Calculated properties

Calculations on ZnSnO₃ (No. 12) with LAK (remark: doubtful) yield a hole eff. mass (directional harmonic avg.) of 2.857 mₑ.

Calculations on Sr₂CuCl₄I₂ (No. 139) (3 GPa) with r2SCAN+SOC yield a near-Fermi-level density of states (DOS, window half-width ≈ 0.2 eV) of 0.251 states/eV per atom.

Calculations on CuGaAl (R-3m) with PET-OMat-S (machine-learned potential) yield a bulk modulus of 84 GPa.

Calculations on MoWSe4 (P-6m2) with PBE+D3(BJ) yield a theoretical density of 8.320 g/cc, a ⟨d_NN⟩ of 2.532 angstrom, a lattice parameter a of 3.280 angstrom, a lattice parameter c of 12.76 angstrom and a ⟨d_NN⟩ (Mo site, 6-fold coordination) of 2.528 angstrom.

With PBEsol, we obtain for TiCuNi₂ (No. 160) a near-Fermi-level density of states (DOS, window half-width ≈ 0.2 eV) of 1.288 states/eV per atom, a spin polarisation near the Fermi level of -25.89 %, a maximum atom-resolved spin moment of 0.340 μ_B, an intraband plasma frequency ω_p (isotropic average) of 4.546 eV, a Drude ħω_p (ab-plane component) of 4.983 eV and a ħω_p,c of 3.514 eV.

With SevenNet-0+D3(BJ) (machine-learned potential), we obtain for MgCd₂HgTe₄ (No. 6) a formation enthalpy of -0.41 eV per atom.

With SevenNet-0 (machine-learned potential), we obtain for Sc3Al2N5 (R-3m) (-1% biaxial strain in the (11-20) plane) a volume per atom of 10.1 Å^3/atom.

Calculations on SrBa₂F₆ (No. 164) with PBE (remark: doubtful) yield a hole eff. mass (directional harmonic avg.) of 4.951 mₑ.

Calculations on Sc₃In₂N₅ (No. 12) (+0.5% uniaxial deformation along [001]) with PBEsol yield a lattice parameter a of 10.66 angstrom, a unit-cell parameter b of 3.218 angstrom, a lattice parameter c of 7.872 angstrom, a theoretical density of 6.117 g/cc, a ⟨d_NN⟩ of 2.237 angstrom and a min. Sc–1NN distance of 2.204 angstrom.

With LDA, we obtain for zircon-type LaVO₄ (biaxially strained by +2% in the (100) plane) (remark: doubtful) a hole eff. mass (directional harmonic avg.) of 1.437 mₑ.

With PBEsol, we obtain for TaNbNi₂Al₄ (No. 8) (biaxially strained by +0.75% in the (001) plane) a theoretical band gap of 0.00 eV.

With PBE, we obtain for ZrTiO₄ (No. 141) a volume per atom of 12.6 Å^3/atom.